According to r2SCAN+rVV10, Cs2SeI4 (space group I4/mmm, tetragonal) (remark: the magnetic order is undecided) has a magnetic energy difference ΔE = E_other − EFM (lowest-energy other order) of -2.9 meV per magnetic atom.
At the DFT-r2SCAN level, Ca2BN2 (space group I4/mmm, tetragonal) shows a magnetic energy difference ΔE = E_other − EFM (lowest-energy other order) of 21.6 meV per magnetic atom.
According to r2SCAN+rVV10, Cr2S3 (chromic sulfide) (space group R-3c, rhombohedral) has a magnetic energy difference ΔE = E_other − EFM (lowest-energy other order) of 21 meV per magnetic atom.
At the r2SCAN+rVV10 level, LaScSb (space group I4/mmm) shows a magnetic energy difference ΔE = E_other − EFM (lowest-energy other order) of 6 meV per magnetic atom.